Calculated properties

Task: estimate the PBEsol result for Mo5Pt in Cmmm.
Answer: longitudinal speed of sound in a polycrystal 5.612 km/s, transverse speed of sound in a polycrystal 2.528 km/s and elastic Debye temperature 341.9 K

Task: estimate the vdW-DF3-opt2 result for Mg2LaZnHg in Cmcm.
Answer: energy of formation -0.3 eV per atom

Q: What does PET-OMAD-S (machine-learned potential) give for LuInB2O6 in R-3?
A: The volume is 11 Å³ per atom.

Q: What does rev-vdW-DF2 give for AlBN2 in Pm (biaxial ε∥ = +3.6%, (100) plane)?
A: The lowest optical phonon at the zone centre (negative if imaginary) is 270.4 cm⁻¹.

Q: What does MS1 give for HfFe4Pd in F-43m?
A: The calculated band gap is 0.0 eV.

Q: What does MS1 give for CaMg5As4 in P-3m1?
A: The volume is 22 Å³ per atom.

Q: What does optB86b-vdW give for WMoC2 in P-6?
A: The volume is 11 Å³ per atom.

Q: What does r2SCAN give for ZrSi2C3 in Imm2 (same cell size and shape as TiSi2C3) (remark: without LO-TO splitting)?
A: The top optical phonon is 879 cm⁻¹.